First-principles data

the reaction NH3* + O* → NH2* + OH* on Al-terminated Al3Ti(110) by r2SCAN+rVV10//rev-vdW-DF2 (remark: the same calculation in rev-vdW-DF2 missed its lab check; the barrier may be too low, as DFT didn't follow the whole path) -> activation barrier from the separately adsorbed reactants 1.17 eV
surface step CH3C(O)NCH* + O* → CH3C(O)NC* + OH* on the (0001) face of ruthenium by RPBE//rev-vdW-DF2 -> activation barrier from the separately adsorbed reactants 1.68 eV
reaction TiF4* + SiI3* → TiF3* + SiFI3* on Si-terminated C49-TiSi2(021) (axes a < c < b) by optB88-vdW//rev-vdW-DF2 (remark: the same calculation in rev-vdW-DF2 missed its lab check; the surface itself rearranges; an adsorbate has partly split; further bonds break past the saddle) -> activation barrier from the separately adsorbed reactants 0.41 eV
surface step MoO2I2* + Al* → MoO2I* + AlI* on the (110) face of molybdenum by r2SCAN+rVV10//rev-vdW-DF2 (remark: the same calculation in rev-vdW-DF2 missed its lab check) -> activation barrier from the separately adsorbed reactants 0.82 eV
surface step CH2CC(O)CHCCC* + O* → CHCC(O)CHCCC* + OH* on the (211) face of iridium by rev-vdW-DF2 (remark: this method missed its lab check; a much lower path may exist) -> activation barrier from the separately adsorbed reactants 2.17 eV
c-[C(CCHO)CCHCHCH]* + O* → c-[C(CCO)CCHCHCH]* + OH* on Rh(211) by RPBE//rev-vdW-DF2 -> activation barrier from the separately adsorbed reactants 1.34 eV
the reaction RuCl2* + H* → RuCl* + HCl* on Ru/Si-terminated CsCl-type RuSi(110) by RPBE//rev-vdW-DF2 -> activation barrier from the separately adsorbed reactants 1.52 eV
surface step CH2CHCHCHCHCHCC* + O* → CHCHCHCHCHCHCC* + OH* on the (111) face of copper by r2SCAN+rVV10//rev-vdW-DF2 (remark: the same calculation in rev-vdW-DF2 missed its lab check) -> activation barrier from the separately adsorbed reactants 0.80 eV
the reaction SiH4* + F* → SiH3* + HF* on Mo/Si-terminated tetragonal MoSi2(110) by optB88-vdW//rev-vdW-DF2 (remark: the same calculation in rev-vdW-DF2 missed its lab check) -> activation barrier from the separately adsorbed reactants 1.15 eV
elementary step Ru(OH)* + H* → Ru* + H2O* on RuAl(100) with Al termination by optB88-vdW//rev-vdW-DF2 (remark: the same calculation in rev-vdW-DF2 missed its lab check; a lower path, on which other bonds change too, may exist) -> activation barrier from the separately adsorbed reactants 1.32 eV
surface step C2H4* + O* → CH2CH* + OH* on the (111) face of nickel by optB88-vdW//rev-vdW-DF2 (remark: the same calculation in rev-vdW-DF2 missed its lab check) -> activation barrier from the separately adsorbed reactants 1.30 eV
the reaction TiNBr* + H* → TiN* + HBr* on N/Ti-terminated TiN(100) by RPBE//rev-vdW-DF2 (remark: freeing the products takes more than this barrier; only an estimate, as no saddle converged; a reactant or product has no intact minimum) -> activation barrier from the separately adsorbed reactants 2.19 eV
reaction AlCl2* + CoCl2* → AlCl3* + CoCl* on the Al/Co-terminated CoAl(110) surface by RPBE//rev-vdW-DF2 (remark: the program warned about an electronic state; only an estimate, as no saddle converged; the top lies below the separated reactants or products) -> activation barrier from the separately adsorbed reactants -0.02 eV
conversion of ZnF* + H* to Zn* + HF* over the tungsten (110) surface by rev-vdW-DF2 (remark: this method missed its lab check; the saddle is only one stage's, and another may be higher; DFT didn't follow the whole path) -> activation barrier from the separately adsorbed reactants 1.47 eV